Compound	Symmetry	System	Theory	Remark	Result
rhombohedral AlZrMoS5	R3m	-	r²SCAN+rVV10	-	formation energy -1.32 eV per atom
LaI2	I4/mmm	-	the RPA on formation and cohesion (on r²SCAN's orbitals)	-	formation energy by the RPA -1.58 eV per atom
CaNiN	P42/mmc	-	PBEsol	-	bulk modulus 118 GPa
Mn6Sn	C2/m	-	r2SCAN	-	bulk modulus 77 GPa
SrAg2F4	I4/mmm	-	HSE06	-	calculated least direct gap 2.08 eV; calculated band gap with spin-orbit coupling 1.91 eV
cubic perovskite LaCuO3	-	-	HSE06	-	magnetic moment 0.00 μB per atom
tetragonal niobyl phosphate (NbO(PO4))	P-4m2	(102) surface plane	r2SCAN	may be polar	surface energy 1.32 J/m²
orthorhombic V2W5Si8	Cmme	spin polarization neglected	r2SCAN	-	density 9.90 g/cm³; cohesive energy 5.90 eV/atom; states at Fermi level 0.444 per eV per atom
Ba2Sb2Te5	P21	(001) surface	r2SCAN	-	ionization energy 5.02 eV
Cu2GaO4	Imma	-	r²SCAN+U+rVV10	-	largest atomic moment 0.99 μB; magnetisation 0.00 T; lead of parallel spins over the best other order -1 meV per magnetic atom
triclinic Ti2VTeSe4	P-1	-	r²SCAN+rVV10	-	density 5.50 g/cm³; energy above competing phases 35 meV/atom; cohesive energy 4.65 eV/atom; states at Fermi level 0.20 per eV per atom
tetragonal Lu2MgZrN4	I4/mmm	-	r2SCAN	-	bulk modulus 191 GPa